Simulation summary

| formula | space group | theory | result |
|---|---|---|---|
| tetragonal Sc5RuPt4 | P4/mmm, no. 123 | r2SCAN | electrons per atom (filled shells, Sc 3d) 1.8; band centre from the Fermi level (filled shells, Sc 3d) -2.85 eV; electrons per atom (filled shells, Ru 4d) 7.5; band centre from the Fermi level (filled shells, Ru 4d) -2.07 eV; electrons per atom (filled shells, Pt 5d) 9.0; band centre from the Fermi level (filled shells, Pt 5d) -3.81 eV |
| orthorhombic Ca3InAs2N | Immm, no. 71 | r2SCAN | electrons per atom (filled shells, In 5s) 1.0; band centre from the Fermi level (filled shells, In 5s) -6.26 eV; electrons per atom (filled shells, In 5p) 1.5; band centre from the Fermi level (filled shells, In 5p) -3.92 eV; electrons per atom (filled shells, As 4s) 1.7; band centre from the Fermi level (filled shells, As 4s) -9.90 eV |
| orthorhombic GePSe | Pnna, no. 52 | r2SCAN+rVV10 | electrons per atom (filled shells, Ge 4s) 1.3; band centre from the valence band top (filled shells, Ge 4s) -9.27 eV; electrons per atom (filled shells, Ge 4p) 2.3; electrons per atom (filled shells, P 3p) 3.4; band centre from the valence band top (filled shells, P 3p) -3.07 eV; electrons per atom (filled shells, Se 4p) 4.3 |
| monoclinic barium dititanate | C2, no. 5 | r2SCAN | electrons per atom (filled shells, Ba 5p) 5.9; band centre from the valence band top (filled shells, Ba 5p) -10.25 eV; electrons per atom (filled shells, Ti 3d) 2.0; band centre from the valence band top (filled shells, Ti 3d) -3.09 eV; electrons per atom (filled shells, O 2p) 5.0; band centre from the valence band top (filled shells, O 2p) -2.29 eV |
| monoclinic C8H9F2N3O4 | P2_1, no. 4 | r2SCAN+rVV10 | electrons per atom (filled shells, C 2p) 2.3; band centre from the valence band top (filled shells, C 2p) -5.56 eV; electrons per atom (filled shells, H 1s) 0.7; band centre from the valence band top (filled shells, H 1s) -5.53 eV; electrons per atom (filled shells, O 2p) 4.6; band centre from the valence band top (filled shells, O 2p) -3.07 eV |
| NiBiAs | Pmn21 | r2SCAN | electrons per atom (filled shells, Ni 3d) 8.8; band centre from the Fermi level (filled shells, Ni 3d) -2.34 eV; electrons per atom (filled shells, Bi 6s) 1.8; band centre from the Fermi level (filled shells, Bi 6s) -11.13 eV; electrons per atom (filled shells, Bi 6p) 3.1; band centre from the Fermi level (filled shells, Bi 6p) -3.34 eV |
| NaHgAlCl4 | P21/m | r2SCAN+rVV10 | electrons per atom (filled shells, Hg 5d) 10; band centre from the valence band top (filled shells, Hg 5d) -4.11 eV; electrons per atom (filled shells, Al 3p) 1.5; electrons per atom (filled shells, Cl 3p) 5.5; band centre from the valence band top (filled shells, Cl 3p) -3.47 eV |
| trigonal C6H6IN | P3_2, no. 145 | r2SCAN+rVV10 | electrons per atom (filled shells, I 5p) 4.9; band centre from the valence band top (filled shells, I 5p) -2.40 eV |
| monoclinic TaNi2Se2S | P2_1/m, no. 11 | r2SCAN+rVV10 | electrons per atom (filled shells, S 3p) 4.5; band centre from the Fermi level (filled shells, S 3p) -4.43 eV |
| orthorhombic Ca2AuAl | Amm2, no. 38 | r2SCAN | electrons per atom (filled shells, Au 5d) 9.8; band centre from the Fermi level (filled shells, Au 5d) -5.05 eV; electrons per atom (filled shells, Al 3p) 3.0; band centre from the Fermi level (filled shells, Al 3p) -1.91 eV |
| monoclinic Tl2Sc2HfTe6 | C2/m, no. 12 | r2SCAN+rVV10 | electrons per atom (filled shells, Te 5s) 1.7; band centre from the valence band top (filled shells, Te 5s) -11.12 eV; electrons per atom (filled shells, Te 5p) 4.5; band centre from the valence band top (filled shells, Te 5p) -2.62 eV |
| rhombohedral Sr4Ag2Zn | R-3m, no. 166 | r2SCAN | electrons per atom (filled shells, Ag 4d) 9.9; band centre from the Fermi level (filled shells, Ag 4d) -4.89 eV; electrons per atom (filled shells, Zn 3d) 10; band centre from the Fermi level (filled shells, Zn 3d) -7.16 eV |
| orthorhombic Ti5Co6Pd | Cmmm, no. 65 | r2SCAN | electrons per atom (filled shells, Ti 3d) 3.0; band centre from the Fermi level (filled shells, Ti 3d) -2.32 eV; electrons per atom (filled shells, Co 3d) 7.8; band centre from the Fermi level (filled shells, Co 3d) -2.48 eV; electrons per atom (filled shells, Pd 4d) 9.3; band centre from the Fermi level (filled shells, Pd 4d) -3.63 eV |
| monoclinic FePd2Pt | P2_1/m, no. 11 | r2SCAN | electrons per atom (filled shells, Fe 3d) 6.4; band centre from the Fermi level (filled shells, Fe 3d) -4.00 eV; electrons per atom (filled shells, Pd 4d) 9.3; band centre from the Fermi level (filled shells, Pd 4d) -2.97 eV; electrons per atom (filled shells, Pt 5d) 9.0; band centre from the Fermi level (filled shells, Pt 5d) -3.42 eV |
| monoclinic C8H13NO3S | P2_1, no. 4 | r2SCAN+rVV10 | electrons per atom (filled shells, N 2p) 3.7; band centre from the valence band top (filled shells, N 2p) -4.25 eV; electrons per atom (filled shells, S 3p) 1.4; band centre from the valence band top (filled shells, S 3p) -7.03 eV |
| hexagonal CuTi4N3 | P6_3/mmc, no. 194 | r2SCAN | electrons per atom (filled shells, Cu 3d) 9.7; band centre from the Fermi level (filled shells, Cu 3d) -3.09 eV; electrons per atom (filled shells, Ti 3d) 2.6; band centre from the Fermi level (filled shells, Ti 3d) -3.20 eV; electrons per atom (filled shells, N 2p) 4.2; band centre from the Fermi level (filled shells, N 2p) -5.58 eV |